Calculated properties

According to r2SCAN+rVV10 on rescaled rev-vdW-DF2 geometries, Al-terminated Al3Ti(110) with one Ti atom 4.0 Å below the surface replaced by Br (Br relaxes off the site) (remark: the same calculation in rev-vdW-DF2 missed its lab check on pure metals; a host atom moved far off its site) has an energy to replace one titanium atom with bromine, referred to gaseous HBr less half a molecule of H2 and to solid titanium of 3.60 eV. According to r2SCAN+rVV10 on rescaled rev-vdW-DF2 geometries, one indium atom incorporated in gamma-phase TiAl at the aluminum lattice site 5.5 Å below the (110) surface terminated by aluminum (indices of the four-atom cell) (remark: the same calculation in rev-vdW-DF2 missed its lab check on pure metals; the slab may have a lower magnetic state) has a substitutional impurity formation energy (μ_In set by gaseous InH3 minus 3/2 H2, μ_Al by bulk solid Al) of -1.53 eV. According to RPBE on r2SCAN geometries, Si on Mo's site in amorphous MoN (mean over sites) (remark: not checked against measurements; a learned potential made the glass) has an E_sub (vs. bulk Si and bulk Mo) of 0.51 eV. At the rev-vdW-DF2 level, C in place of one Si atom 5.1 Å below the Si-terminated C49-TiSi2(021) surface (axes a < c < b) (remark: this method missed its lab check on pure metals; the real surface would probably be partly covered by its own adatoms) shows a C-on-Si formation energy E_form (chemical potentials: gas-phase CH4 − 2 H2 for C, elemental solid for Si) of 4.04 eV. At the r2SCAN+rVV10 on rescaled rev-vdW-DF2 geometries level, substitutional F at the Mo site 3.1 Å below the Si-terminated (112) surface of tetragonal MoSi2 (F relaxes off the site) (remark: the same calculation in rev-vdW-DF2 missed its lab check on pure metals) shows an energy to replace one molybdenum atom with fluorine, referred to gaseous HF less half a molecule of H2 and to solid molybdenum of 3.71 eV and an energy change on moving the impurity to this site from an equivalent site 5.0 Å below the surface of -0.80 eV. According to r2SCAN+rVV10 on rescaled rev-vdW-DF2 geometries, Mg in place of one Al atom 2.4 Å below the Al(111) surface (remark: the same calculation in rev-vdW-DF2 missed its lab check on pure metals) has a substitution energy E_sub (Mg on the Al site, elemental solid reference states) of 0.20 eV and an energy change on moving the impurity to this site from an equivalent site 4.7 Å below the surface of 0.01 eV. At the BEEF-vdW on rescaled rev-vdW-DF2 geometries level, one Cl atom filling a monovacancy 2.3 Å beneath the Pd(111) surface (remark: the same calculation in rev-vdW-DF2 missed its lab check on pure metals) shows an energy to replace one palladium atom with chlorine, referred to gaseous HCl less half a molecule of H2 and to solid palladium of 2.06 eV and an energy change on moving the impurity to this site from an equivalent site 4.5 Å below the surface of 0.02 eV. According to BEEF-vdW on rescaled rev-vdW-DF2 geometries, Sb in place of one Al atom in the top plane of the Al-terminated Al3Ta(110) surface (remark: the same calculation in rev-vdW-DF2 missed its lab check on pure metals) has a substitutional impurity formation energy (μ_Sb set by gaseous SbH3 minus 3/2 H2, μ_Al by bulk solid Al) of -1.67 eV and an energy change on moving the impurity to this site from an equivalent site 5.3 Å below the surface of -1.88 eV. According to rev-vdW-DF2, one Nb atom replacing one Al atom 2.8 Å under the Al-terminated (100) face of RuAl (remark: this method missed its lab check on pure metals) has a substitution energy E_sub (Nb on the Al site, elemental solid reference states) of 0.02 eV and an energy change on moving the impurity to this site from an equivalent site 5.8 Å below the surface of 0.20 eV. At the BEEF-vdW on rescaled rev-vdW-DF2 geometries level, N in place of one Si atom 3.0 Å below the Co/Si-terminated CoSi(100) surface (N relaxes off the site) (remark: the same calculation in rev-vdW-DF2 missed its lab check on pure metals; the clean slab may be magnetic; run without spin, though it may be magnetic) shows a substitutional impurity formation energy (μ_N set by gaseous NH3 minus 3/2 H2, μ_Si by bulk solid Si) of 4.26 eV. At the rev-vdW-DF2 level, Ru in place of one Ni atom 0.1 Å below the Ni/Si-terminated NiSi(010) surface (axes b < a < c) (remark: this method missed its lab check on pure metals) shows a formation energy of substitutional Ru on the Ni site, referenced to solid Ru and ferromagnetic solid Ni of 0.40 eV and an energy change on moving the impurity to this site from an equivalent site 5.0 Å below the surface of 0.28 eV. According to r2SCAN+rVV10 on rescaled rev-vdW-DF2 geometries, Ge in place of one Si atom 0.5 Å below the Si-terminated tetragonal WSi2(112) surface (remark: the same calculation in rev-vdW-DF2 missed its lab check on pure metals) has a substitution energy E_sub (Ge on the Si site, elemental solid reference states) of 0.08 eV and an energy change on moving the impurity to this site from an equivalent site 4.4 Å below the surface of -0.58 eV. At the BEEF-vdW on rescaled rev-vdW-DF2 geometries level, Ni in place of one Si atom 0.6 Å below the Ni-terminated δ-Ni2Si(100) surface (axes b < a < c) (remark: the same calculation in rev-vdW-DF2 missed its lab check on pure metals; the clean slab may be magnetic) shows a substitutional formation energy referenced to ferromagnetic solid Ni and to solid Si of 1.94 eV. At the BEEF-vdW on rescaled rev-vdW-DF2 geometries level, P in place of one Ti atom 0.4 Å below the Si/Ti-terminated TiSi(210) surface (axes b < c < a) (remark: the same calculation in rev-vdW-DF2 missed its lab check on pure metals) shows a substitutional impurity formation energy (μ_P set by gaseous PH3 minus 3/2 H2, μ_Ti by bulk solid Ti) of 1.67 eV and an energy change on moving the impurity to this site from an equivalent site 5.1 Å below the surface of -1.74 eV. At the RPBE on rescaled rev-vdW-DF2 geometries level, Al/Ni-terminated NiAl(110) with one Ni atom 0.2 Å below the surface replaced by Pt (remark: the same calculation in rev-vdW-DF2 missed its lab check on pure metals) shows a formation energy of substitutional Pt on the Ni site, referenced to solid Pt and ferromagnetic solid Ni of -1.16 eV and an energy change on moving the impurity to this site from an equivalent site 4.2 Å below the surface of -0.63 eV. At the rev-vdW-DF2 level, Si-terminated IrSi(011) with one Ir atom 0.8 Å below the surface replaced by Zn (axes b < a < c) (remark: this method missed its lab check on pure metals) shows a substitution energy E_sub (Zn on the Ir site, elemental solid reference states) of 0.48 eV.